| compound | space group | functional | calculated band gap [eV] |
|---|---|---|---|
| SrVAsO<sub>6</sub> | P312, #149 | PBEsol+DMFT | 2.37 |